Crystal & Case & Theory & Remark & Result \\
\hline
surface reaction CH$_{3}$NC_ads → CH$_{3}$N_ads + C$_{ads}$ over Mo(321) & - & rev-vdW-DF2 & this method missed its lab check & activation barrier from the adsorbed reactant 0.80 eV \\
surface reaction cyclo[CH$_{2}$CH$_{2}$CHCHCH](ads) → CpH(ads) + H(ads) on Ir(211) & - & rev-vdW-DF2 & this method missed its lab check & activation barrier from the adsorbed reactant 0.13 eV \\
Al(CH$_{3}$CH(CH$_{2}$)CH$_{3}$)Cl* → AlCl* + CH$_{3}$CH(CH$_{2}$)CH$_{3}$* on the Al/Co-terminated CoAl(110) surface & - & RPBE//rev-vdW-DF2 & - & activation barrier from the adsorbed reactant 0.57 eV \\
the reaction CHCHO* → C2H2* + O* on Ru(10-11) & - & RPBE//rev-vdW-DF2 & - & activation barrier from the adsorbed reactant 0.62 eV \\
reaction ZrCpCl2* → ZrCpCl* + Cl* on Si-terminated ZrSi2(021) (axes c < a < b) & - & RPBE//rev-vdW-DF2 & - & activation barrier from the adsorbed reactant 0.80 eV \\
SiCl$_{2}$F(a) → SiCl$_{2}$(a) + F(a) on CoSi(100)-Co/Si & - & rev-vdW-DF2 & this method missed its lab check & activation barrier from the adsorbed reactant 0.46 eV \\
the reaction SiHCl2* → SiHCl* + Cl* on Si-terminated C54-TiSi2(111) & - & rev-vdW-DF2 & this method missed its lab check & activation barrier from the adsorbed reactant 0.17 eV \\
the reaction Rh(cyclo[CCHCHCHCH])* → Rh* + cyclo[CCHCHCHCH]* on Rh(211) & - & RPBE//rev-vdW-DF2 & - & activation barrier from the adsorbed reactant 0.87 eV \\
reaction Ta(NH2)Cp(CO)* → TaCp(NH)(CO)* + H* on N-terminated ε-TaN(10-11) & - & optB88-vdW//rev-vdW-DF2 & the same calculation in rev-vdW-DF2 missed its lab check & activation barrier from the adsorbed reactant 1.09 eV \\
splitting of surface-bound Mo(NH$_{3}$)(OH) into surface-bound MoO(NH$_{3}$) and one hydrogen adatom on the (001) face of beta-Mo$_{2}$N terminated by molybdenum and nitrogen & - & RPBE//rev-vdW-DF2 & - & activation barrier from the adsorbed reactant 0.93 eV \\
the reaction Co(NO)* → Co* + NO* on Si-terminated CoSi2(111) & - & r²SCAN+rVV10//rev-vdW-DF2 & the same calculation in rev-vdW-DF2 missed its lab check; an earlier saddle may be higher & activation barrier from the adsorbed reactant 1.35 eV \\
SiCl$_{4}$* → SiCl$_{3}$* + Cl* on Si-precovered Ni/Si-terminated NiSi(111) (2.6 Si/nm²) & 1.16 nm² cell & rev-vdW-DF2 & this method missed its lab check on clean surfaces' barriers & activation barrier from the adsorbed reactant 0.63 eV; energy of the transition state relative to the gas-phase reactant 0.22 eV \\